Calculated properties

According to r2SCAN, a Zn atom (bonded to 4 O at 1.96 to 2.03 Å) in amorphous gallium-zinc oxide (1:2 Ga:Zn) (defect-free quenched configuration #4) (remark: such values missed their lab check; a learned potential made the glass) has a ⁶⁷Zn NMR quadrupolar coupling parameter C_Q of -13.4 MHz and an asymmetry parameter of the nuclear quadrupole interaction of 0.61.

At the PBEsol level, Sn segregant at the Ti-terminated Rh(111)/TiN(111) coincidence interface (areal solute density 1/1.00 nm⁻², commensurate 16:13 surface cells, θ = 13.9°, ε(TiN) = -0.4%, -0.4%) (remark: the same calculation in r2SCAN missed its lab check; an idealized interface, with no sites tried inside the TiN; the conductor would break within itself first) shows a Rice-Wang ΔW_sep per solute, solute retained on the cleaved TiN surface (< 0 embrittling) of -0.09 eV.

According to r2SCAN, an O atom (bonded to 2 In and 1 Ga at 1.82 to 2.08 Å) in amorphous In-Ga oxide (In:Ga = 2:1) (defect-free, quenched sample 8) (remark: such values missed their lab check; a learned potential made the glass) has a ¹⁷O quadrupole coupling constant (C_Q) of 5.78 MHz and an asymmetry parameter of the nuclear quadrupole interaction of 0.17.

At the r2SCAN+rVV10 level, a surface Ta atom (bonded to 5 N, and to C of the adsorbate; 0.6 Å below the adsorbate-free surface's top heavy atom; one of 2 alike) beside intact adsorbed benzene on bare, distorted (100) surface of cubic TaN (adsorbate coverage of 0.65 per nm²) (remark: the thin slab distorts; the surface is metastable, as it has a lower form) shows a d_min(Ta–N) of 2.18 Å, a maximum Ta–N bond length of 2.32 Å and a tantalum–carbon bond distance to the adsorbate of 2.29 Å.